PBEsol ΔSCF on r2SCAN+rVV10 geometries gives a C atom (bonded to H, O and 2 C) of intact adsorbed AlMe2(OiPr) on fluorinated monoclinic HfO2(-111), with 18.3 F per nm² (coverage 0.76 per nm²) (remark: its lab check passed, but had no case like this; the surface is metastable, as it has a lower form; a bond of the surface opens) a C 1s BE (vs. E_vac of the adsorbate-free surface, one-point calibration to experiment) of 293.74 eV.
HSE06 ΔSCF on r2SCAN+rVV10 geometries predicts that a C atom (in C3H7O; bonded to 3 H and C; C-C 1.52 Å) of reacted iPrOH (split into C3H7O (on Si) and H (on N)) on bare (0001) face of beta-Si₃N₄ (adsorbate coverage of 0.67 per nm²) (remark: its lab check passed, but had no case like this; the surface is metastable, as it has a lower form; other products may be lower) has a C 1s BE (vs. E_vac of the adsorbate-free surface, one-point calibration to experiment) of 290.07 eV.
HSE06 ΔSCF on r2SCAN+rVV10 geometries gives a C atom (in C5H5FeO3; bonded to H, O and 2 C; one of 2 alike) of the adsorbed product of the step O-Fe(C5H5)* + O3 → O-Fe(C5H5O3)* (earlier: FeCp2 binds at O-H and loses Cp as CpH) on (101) surface of α-cristobalite SiO₂ with a single-silanol density of 4.9 nm⁻² (adsorbate coverage of 0.61 per nm²) (remark: its lab check passed, but had no case like this; the product may have lower forms; less sure, as electrons probably drifted into a level that the hole pulls down) a C 1s BE (vs. E_vac of the adsorbate-free surface, one-point calibration to experiment) of 292.17 eV.
HSE06 ΔSCF on r2SCAN+rVV10 geometries gives a C atom (in a molecule with no bond to the surface; bonded to 2 H and 2 C; one of 2 alike) of intact adsorbed BuOH on hydroxylated (0001) surface of α-Al₂O₃ with a bridging OH density of 15.3 nm⁻² (adsorbate coverage of 0.73 per nm²) a C 1s BE (vs. E_vac of the adsorbate-free surface, one-point calibration to experiment) of 289.58 eV.
r2SCAN ΔSCF on r2SCAN+rVV10 geometries gives a C atom (in a molecule with no bond to the surface; bonded to 3 H and Si; one of 3 alike) of intact adsorbed SiMe3(NMe2) on Ru(0001) with 1 ML of H in fcc sites (adsorbate coverage of 0.99 per nm²) (remark: its lab check passed, but had no case like this; the hole is probably overscreened in this small cell) a binding energy of the C 1s photoemission line (zero at the Fermi level, calibrated using one measured line) of 283.76 eV.